formula  system  functional  remark  W 4f7/2 core-level binding energy (CLBE, Fermi-level reference, aligned to one measured peak) [eV]  W 4f7/2 core-level shift with respect to the substrate line [eV]
clean (110) surface of tungsten  surface W atom (bonded to H and 10 W, and to C and Al of the adsorbate; 0.1 Å above the adsorbate-free surface's top heavy atom) beside intact adsorbed AlEt3, adsorbed at an areal density of 0.88/nm²  RPBE ΔSCF on r²SCAN+rVV10 geometries  its lab check passed, but had no case like this; at best metastable, as a reacted form is lower  31.25  -0.14